Simulation summary

Formula; Symmetry; Case; Theory; Electron work function [eV]
Fe2Pd8Sb; #12; (100)-oriented surface, 13.3 Å film; DFT (PBEsol); 4.52
Ir2Cu3Al3; #156; (11-20)-oriented surface, 6.2 Å film; DFT (PBEsol); 4.76
Sc6IrAg5; #65; (010)-oriented surface, 7.1 Å film; MVS; 3.73
V3Mo; #63; (010)-oriented surface, 4.2 Å film; EV93; 4.01
ScAg2Zn; #63; (001)-oriented surface, 6.9 Å film; r2SCAN meta-GGA; 4.04
SrNi4Sn2; -; slab model of the (101) surface, about 8 Å thick, with Cu for the outermost Ni; DFT (PBEsol); 3.71
ZrFe4Si2; P42/mnm; (001) surface, 7.3 Å film; HSE06 hybrid DFT; 4.51
Ta6WMo; #139; (100)-oriented surface, 11.4 Å film; DFT (PBEsol); 4.79
KCuFCl2; #140; (100)-oriented surface, 3.5 Å film; r2SCAN meta-GGA; 6.16
Ti2Sn; #63; (001)-oriented surface, 4.4 Å film; DFT (PBEsol); 4.22
Sc3As2S; #71; (010)-oriented surface, 10.7 Å film; r2SCAN+rVV10; 3.51
PtAg3; #221; (311)-oriented surface, 6.0 Å film; optB88-vdW; 4.64